Calculated properties

Compound; Symmetry; Case; experiment; Method; Remark; EA [eV]
1T-HfS2; P-3m1; sheet, 4 layers; -; optB88-vdW; -; 5.43
(110) tetragonal Sc2InGaN4 surface; P4/mmm; 4.5 Å film; -; LDA; -; 4.16
(100) alpha-LiSiNO surface; -; 5.2 Å film; -; HSE06@PBE; -; 2.01
monoclinic AsPTe3; C2/m; two-dimensional (2D) nanosheet, 3 layers; -; r2SCAN; -; 4.14
Al8Te4SeS3; -; two-dimensional (2D) nanosheet; -; r2SCAN; doubtful; 3.74
rhombohedral Sb2S3; R-3m; two-dimensional (2D) nanosheet, 1 layer; -; HSE06@PBE; -; 4.87
WMoTe4; Cm; sheet, 2 layers; -; r2SCAN; doubtful; 3.84
(11-20) trigonal B2NP surface; P3m1; 7.2 Å film; -; PBEsol; -; 3.98
α-quartz SiO2; P3221; (0001) surface, 9.1 Å film; SiO2 (amorphous): electron affinity = 0.9 eV (298 K); PBE0@PBE; -; 3.64
(11-20) rhombohedral InGaZnO4 surface; R3m; 5.0 Å film; -; PBE; -; 4.75
KCdSb; P4/nmm; (100) surface, 4.8 Å film; -; PBEsol; -; 2.38
HfZrN2Cl2; -; two-dimensional (2D) nanosheet; -; PBEsol; doubtful; 4.59
(100) monoclinic SnSi3 surface; P2/m; 5.7 Å film, hydrogen-capped; -; HSE06@PBE; -; 3.23
(010) monoclinic YInB2N4 surface; Cm; 4.3 Å film; -; PBEsol; -; 3.43
(010) monoclinic GeSiN2O surface; Cm; 9.0 Å film; -; PBE+D3; -; 4.69
(110) zinc-blende SiGe surface; -; 5.9 Å film, hydrogen-capped; -; PBEsol; -; 3.25
AlH3; R-3c; (11-20) surface, 6.6 Å film; -; r2SCAN; -; 3.75
rhombohedral Bi2Te2Se; R3m; two-dimensional (2D) nanosheet, 1 layer; -; LDA; doubtful; 4.99
(010) orthorhombic SnSi2 surface; Imm2; 12.4 Å film, hydrogen-capped; -; WC; -; 3.85
(110) cubic ZnO surface; F-43m; 8.1 Å film; ZnO (wurtzite, P63mc): electron affinity = 4.35 eV; PBEsol; -; 4.78
(001) orthorhombic KNaTe surface; Pnma; 9.4 Å film; -; BLYP; -; 0.88
(11-20) rhombohedral MgZnO2 surface; R-3m; 7.6 Å film; -; PBE0@PBE; -; 3.26
(110) tetragonal In2PAs surface; I-42d; 8.5 Å film; -; PBE+D3(BJ); -; 3.76
(100) tetragonal Bi2O2Se surface; I4/mmm; 3.9 Å film; -; PBE; -; 3.47
(010) orthorhombic GeSi7 surface; Cmm2; 9.5 Å film, hydrogen-capped; -; PBE; -; 3.85
Ga2PAs; -; (100) surface slab, about 8 Å thick ({11-20} on the underlying hexagonal axes), with N for the outermost As; -; TPSS; -; 3.90
(010) orthorhombic MgHf2O5 surface; Cmcm; 10.3 Å film; -; PW91; -; 3.60
In4TeSeS2; Pm; sheet, 2 layers; -; r2SCAN+D4; doubtful; 4.15
corundum-type In2O3; R-3c; (0001) surface, 4.9 Å film; In2O3 (Ia-3): electron affinity = 4.5 eV; rev-vdW-DF2; -; 4.78
Sb2Te3; -; two-dimensional (2D) nanosheet; -; PBE+D3; -; 4.40
(11-20) trigonal InGaNAs surface; P3m1; 7.4 Å film; -; PBE; -; 4.39
Ge4H; -; two-dimensional (2D) nanosheet, with Cl for the outermost H; -; PBEsol; -; 5.71